DFT results

We ran DFT (LDA) on K$_3$Na$_2$AuO$_2$Te (P$\bar{4}$m2) and found that its computed band gap is 1.4 eV.
We ran vdW-DF-cx on Cu2HgSnSSe3 (Cm) (uniaxial strain ∥ [001]: -1.5%, transverse dimensions constant) and found that its computed band gap is 0.0 eV.
We ran DFT-HSE06 on Cs3Na2Cl3IBr (I-4m2) and found that its computed band gap is 4.3 eV.
We ran LAK on Ru4IrPtNi2Al8 (Fmm2) and found that its computed band gap is 0.0 eV.
When ordered PbSe$_{0.25}$S$_{0.75}$ (Cmmm) is calculated with DFT-HSE06, the computed band gap is 0.8 eV.
We ran evGW@r²SCAN on Tl$_2$SrZn$_2$S$_4$ (C2/m) and found that its computed band gap is 3.2 eV.
We ran DD-RSH-CAM on C$_5$H$_6$N$_2$O$_4$ (P$\bar{1}$) (biaxial ε$_∥$ = +1%, (010) plane) and found that its computed band gap is 7.6 eV.
When Sn2Mo2S3Se5 (P3m1) is calculated with DFT-HSE06, the computed band gap is 0.0 eV.
We ran BLYP on yttrium dicarbide (C2/m) and found that its computed band gap is 0.0 eV. In the lab, YC2 (CaC2 type (C11a), body-centred tetragonal, I4/mmm) shows a band gap of 0 eV (a metal, no gap).
When Mg2ZnSnO4 (C2/m) is calculated with DFT-PBEsol (remark: doubtful: it relaxed to a cell whose proportions differ from the given one's by over 8%), the computed band gap is 0.9 eV.
When antimonyl iodide (P4/nmm) is calculated with DFT (LDA), the computed band gap is 1.1 eV.
When Sc$_2$AlNbO$_7$ (C2/m) (C2/m chemical order, 100% hetero-pairs) is calculated with DFT-HSE06, the computed band gap is 5.3 eV.
When AgInSeTe (R3m) is calculated with LAK, the computed band gap is 0.0 eV.
When MgZn$_2$ (C2/c) (biaxially strained by +1.5% in the (001) plane, cell otherwise fixed) is calculated with WC, the computed band gap is 0.0 eV. As measured, unstrained MgZn2 (P63/mmc) has a band gap of 0 eV (metallic, no gap).
We ran DFT-PBEsol on MgPt$_2$Ni (P4/mmm) (collinear AFM, moments changing sign from one (001) plane to the next) and found that its computed band gap is 0.0 eV.
When InScPt$_2$Ga$_2$ (P$\bar{3}$m1) (7.5 GPa) is calculated with DFT-HSE06, the computed band gap is 0.0 eV.
When PbCuF$_4$ (C2/m) is calculated with DFT-r2SCAN, the computed band gap is 1.7 eV.
We ran DFT-r2SCAN on Y$_2$C$_3$N$_6$ (C2/m) (ε = +2% along [010], all other strain components zero) and found that its computed band gap is 2.8 eV.
We ran r²SCAN-L on A15 trichromium silicide (biaxial ε$_∥$ = +2%, (001) plane) and found that its computed band gap is 0.0 eV. Experiment gives unstrained Cr3Si (A15, Pm-3n) a band gap of 0 eV (metallic, no gap).
When V$_3$Pd$_2$Pt (P4/mmm) (uniaxial strain ε = +2.4% along [110]) is calculated with DFT-HSE06, the computed band gap is 0.0 eV.
We ran DFT-HSE06 on BeRuSi (I4mm) and found that its computed band gap is 0.5 eV.
We ran DFT-HSE06 on K$_2$PbCd$_2$Te$_4$ (C2/m) (uniaxial strain ε = +1% along [100]) and found that its computed band gap is 1.7 eV.
When GeO (Pmma) is calculated with r²SCAN+rVV10, the computed band gap is 0.0 eV.
We ran DD-PBE0 on SrLa$_2$SnO$_6$ (R3) (biaxial ε$_∥$ = +2%, (0001) plane) and found that its computed band gap is 5.5 eV.
When LuCrB4 (Cmmm) (on the lattice of ScCrB4) is calculated with OFR2, the computed band gap is 0.0 eV.
We ran evGW@r²SCAN on mercury(II) fluoride (Pnma) and found that its computed band gap is 3.4 eV.
When Ba$_3$IrO$_6$ (C2/m) (biaxial ε$_∥$ = +2.4%, (010) plane) is calculated with DFT-HSE06, the computed band gap is 1.7 eV.
We ran DFT (LDA) on MnIn$_{12}$ (Im$\bar{3}$) (3 GPa) and found that its computed band gap is 0.0 eV.
When MnFeCo3PtNi2 (P2/m) (+2.4% biaxial strain in the (001) plane) is calculated with HSE12, the computed band gap is 0.0 eV.
We ran HSE06+D3 on Al$_2$SnI$_6$ (R3) (using the Ga$_2$SnI$_6$ cell parameters) and found that its computed band gap is 2.8 eV.
When PdAuIn$_2$ (P$\bar{3}$m1) is calculated with DFT-r2SCAN, the computed band gap is 0.0 eV.
When ScAgCr2O8 (I-4m2) (at 12 GPa) is calculated with revM06, the computed band gap is 3.2 eV.